First-principles data

IrO8RhSr2 (#5) was studied in MACE-MPA-0 (machine-learned potential), where its shear modulus (Hill average) equals 19.95 GPa, its Young's modulus (Hill average) equals 53.83 GPa, its highest zone-centre vibration of the computed cell equals 674.7 cm⁻¹, its energy of mixing from SrIrO4 and SrRhO4 in the C2/c structure equals -19.47 meV/atom, its Poisson's ratio (Hill average) equals 0.349 and its longitudinal speed of sound in a polycrystal equals 4.008 km/s.
Within HSEsol, Ba3O6Ti2(101) surface (#139) (7.8 Å thick film) is found to have a calculated band gap of 0.00 eV.